At the DFT-PBEsol level, Co3Ni4Ge4 in P3m1 (+0.5% biaxial strain in the (11-20) plane) shows a strain perpendicular to the (11-20) plane of -0.482 %.
At the DFT-PBEsol level, BaSb2O6 in P-31m (-3.6% biaxial strain in the (11-20) plane) shows a strain perpendicular to the (11-20) plane of 2.944 %.
According to DFT-PBEsol, Cd5S3Se2 in R3m, #160 (-1% biaxial strain in the (11-20) plane) has a strain perpendicular to the (11-20) plane of 1.149 %.
At the DFT-PBE level, NaO in P-62m (-0.8% biaxial strain in the (11-20) plane) shows a strain perpendicular to the (11-20) plane of 0.443 %.
According to DFT-PBEsol, Zn2HfSnO6 in R3 (-1.2% biaxial strain in the (11-20) plane) has a strain perpendicular to the (11-20) plane of 1.063 %.
At the DFT-r2SCAN level, Ta2W3CN4 in P-6m2, #187 (+2% biaxial strain in the (11-20) plane) shows a strain perpendicular to the (11-20) plane of -1.102 %.
At the DFT-PBEsol level, Ga2AlN3 in P3m1, #156 (+1% biaxial strain in the (11-20) plane) shows a strain perpendicular to the (11-20) plane of -0.599 %.
At the DFT-PBE level, NbSiC2 in P3m1, #156 (+2.4% biaxial strain in the (11-20) plane) shows a strain perpendicular to the (11-20) plane of -1.372 %.